Task: estimate the r²SCAN+D3(BJ)-ATM result for RbMgSbI6 (No. 149) (remark: doubtful).
Answer: hole mass (harmonic mean over directions) 5.288 m_e

Task: estimate the rev-vdW-DF2 result for Rb2CaBrClI2 (No. 71).
Answer: hole mass (harmonic mean over directions) 1.231 m_e, shear modulus (Hill average) 5.68 GPa, Young's modulus (Hill average) 15.34 GPa, highest zone-centre vibration of the computed cell 289.8 cm⁻¹, Poisson's ratio (Hill average) 0.351 and longitudinal speed of sound in a polycrystal 2.679 km/s